[DD-RSH-CAM] cubic yttrium oxide (No. 206), K substitutional on Y, at the 8a Wyckoff position with 6 O nearest neighbours, average distance 2.28 Å: off-centre displacement of the K atom at charge +1 = 0.20 Å, nearest-neighbour K–O distance, charge state 0 = 2.52 Å, off-centre displacement of the K atom at charge 0 = 0.13 Å